{"formula": "triclinic AgMnInTe₃", "sg": "P1, no. 1", "xc": "r2SCANh", "maximum site-projected spin moment [Bohr magnetons]": 4.427}